Task: estimate the transition-state theory on rev-vdW-DF2//r²SCAN+rVV10 result for trimethylindium adsorbed on a full inhibitor layer of aniline (bound by aniline → C6H6N* + ½ H2; 4.5 per nm²), less one molecule per cell, on bare TiN(100) surface (1.78 nm² cell, gas at 10 Pa) (remark: not checked against measurements; with estimated vibrations).
Answer: log10 of the equilibrium fractional coverage by the intact molecule, ignoring reactions (250 °C) -6.5

Q: What does rev-vdW-DF2//r²SCAN+rVV10 give for the reaction Ru(PhEt)(Et-chd) → Ru(PhEt)* + Et-chd (Ru(PhEt)(Et-chd) = (1-ethyl-1,4-cyclohexadiene)(ethylbenzene)ruthenium) on a-SiO<sub>2</sub> surface covered with fluorine at 4.1 atoms/nm² (1.45 nm² cell) (remark: not checked against measurements; a structure isn't fully relaxed; one patch of a glass that a learned potential made; the slab has a lower form)?
A: The reaction energy (from the separated reactants to the separated products) is 2.97 eV.

Task: estimate the transition-state theory on ωB97M-V//r²SCAN+rVV10 result for GaCl3 adsorbed on a full inhibitor layer of aniline (bound by aniline + OH* → C6H6N* + H2O; 4.2 per nm²), less one molecule per cell, on OH-terminated amorphous HfO<sub>2</sub> (6.7 OH nm⁻²) (1.19 nm² cell, gas at 10 Pa) (remark: not checked against measurements; one patch of a glass that a learned potential made; with estimated vibrations).
Answer: log10 of the equilibrium fractional coverage by the intact molecule, ignoring reactions (250 °C) -2.4

Q: What does RPBE//r²SCAN+rVV10 give for bis(cyclopentadienyl)ruthenium adsorbed on tungsten (110) surface with an ordered (2×1) oxygen adlayer in three-fold hollows at half-monolayer coverage (1.13 nm² cell) (remark: not checked against measurements)?
A: The molecular adsorption energy (negative if bound) is 0.35 eV.

Task: estimate the rev-vdW-DF2//r²SCAN+rVV10 result for the reaction C8H17S* + H2O → OctSH + OH* at a full inhibitor layer of 1-octanethiol (bound by OctSH → C8H17S* + ½ H2; 6.1 per nm²) on clean (111) facet of Cu (1.48 nm² cell) (remark: r2SCAN+rVV10 missed its lab check on layers' densities and losses).
Answer: reaction energy (from the separated reactants to the adsorbed products) 0.89 eV, reaction energy (from the separated reactants to the separated products) 2.27 eV, reaction energy (from the separated reactants to the separated products, with the surface annealed) 2.07 eV and desorption energy of the gaseous product 1.37 eV

Q: What does r²SCAN+rVV10 give for the reaction Si(OH)(OtBu)3 → C12H27O4Si* + H* (by O-H scission; Si(OH)(OtBu)3 = tris(tert-butoxy)(hydroxy)silane) at a full inhibitor layer of aniline (bound by aniline → C6H6N* + ½ H2; 1.9 per nm²), less one molecule per cell, on clean (0001) facet of Ru (1.57 nm² cell) (remark: not checked against measurements; other bonds change too)?
A: The reaction energy (from the separated reactants to the adsorbed products) is -2.23 eV.